Calculated properties

According to PBEsol on HSE06 geometries, the Sc_Hf–Cu_i pair in monoclinic hafnium oxide (charge -1, spin 1/2, about C1 symmetry, nucleus: Hf with 7 O at 2.08 to 2.26 Å and 1 Cu at 2.68 Å, 2.68 Å from the atom with the most spin) (remark: hardly checked against measurements for such a metal; this charge is never the stable one; the orbital term is left out, and may be large; the isotropic part lacks core polarization) has a ¹⁷⁷Hf isotropic hyperfine parameter a_iso of -0.36 MHz and a ¹⁷⁷Hf dipolar HFC A_dip (A∥ = A_iso + 2A_dip) of 3.27 MHz.
According to HSE06, Si on Hf's site next to interstitial O in HfZrO4 (space group Pc) (polar orthorhombic phase, Hf and Zr in alternate (001) planes, charge +1, spin 1/2, about C1 symmetry, nucleus: Hf with 7 O at 2.02 to 2.28 Å, 3.1 Å from the atom with the most spin) (remark: this charge is never the stable one; the isotropic part lacks core polarization) has a ¹⁷⁷Hf isotropic hyperfine parameter a_iso of 13.3 MHz and a ¹⁷⁷Hf dipolar HFC A_dip (A∥ = A_iso + 2A_dip) of 4.53 MHz.
According to r2SCAN on HSE06 geometries, the Hf_La–O_i pair in A-type lanthanum oxide (charge 0, spin 1/2, about Cs symmetry, nucleus: Hf with 5 O at 2.00 to 2.11 Å, part of the defect, 3.32 Å from the atom with the most spin) (remark: this charge is never the stable one; the isotropic part lacks core polarization) has a ¹⁷⁷Hf isotropic hyperfine parameter a_iso of -8.86 MHz and a ¹⁷⁷Hf dipolar HFC A_dip (A∥ = A_iso + 2A_dip) of 1.85 MHz.